Calculated properties

Within r2SCAN, Ba$_4$As$_2$HBr [R$\bar{3}$m] (+1.5% biaxial strain in the (0001) plane) (remark: without LO-TO splitting) is found to have a highest zone-center phonon frequency of 593 cm-1.
Within PBEsol, Sr2AuN [R-3m] (remark: without LO-TO splitting) is found to have a highest zone-center phonon frequency of 366 cm-1.
Within SevenNet-l3i5 (machine-learned potential), CsRb$_2$TeF [P4/mmm] (remark: without LO-TO splitting) is found to have a highest zone-center phonon frequency of 140 cm-1.
CaYIr$_2$Ga [Imm2] was studied in PBEsol (remark: without LO-TO splitting), where its highest zone-center phonon frequency equals 233 cm-1.
LiS8 [P-1] (at 6 GPa) was studied in rVV10 (remark: without LO-TO splitting), where its highest zone-center phonon frequency equals 686 cm-1.
Ba3SrNb2O9 [P-3m1] (+1% uniaxial strain along [11-20]) was studied in PBEsol (remark: without LO-TO splitting), where its highest zone-center phonon frequency equals 818 cm-1.
CdZn3S3Te [Cm] (+3% uniaxial strain along [100], other dimensions held) was studied in r2SCAN (remark: without LO-TO splitting), where its highest zone-center phonon frequency equals 290 cm-1.
PdZn$_2$ [P$\bar{3}$m1] was studied in HSE06 (remark: without LO-TO splitting), where its highest zone-center phonon frequency equals 195 cm-1.
Within PET-MAD-S 1.6 (machine-learned potential), V$_4$C$_2$AsSe [P$\bar{6}$m2] (remark: without LO-TO splitting) is found to have a highest zone-center phonon frequency of 613 cm-1.
Within PBEsol, PtNi$_2$Ga [P4/mmm] (remark: without LO-TO splitting) is found to have a highest zone-center phonon frequency of 256 cm-1.
Within CHGNet 0.3.0 (machine-learned potential), B2 RhAl [Pm-3m] (-3% biaxial strain in the (110) plane, other dimensions held) (remark: without LO-TO splitting) is found to have a highest zone-center phonon frequency of 231 cm-1.
Within WC, CaSrSeTe [R3m] (remark: without LO-TO splitting) is found to have a highest zone-center phonon frequency of 215 cm-1.